Calculated properties

* Mn2HfWO8 (space group Cmmm), (010) slab, 10.5 Å thick film: HSE06 hybrid DFT (remark: not the ground state) calculated E_g 2.47 eV